Simulation summary

| crystal | space group | method | remark | enthalpy of mixing ΔH_mix from the P-62m end members NbRuSi and NbCoSi [meV per atom] |
|---|---|---|---|---|
| Ru2CoNb3Si3 | #38 | mBEEF | doubtful: it includes the strain energy of another functional's geometry | 4.080 |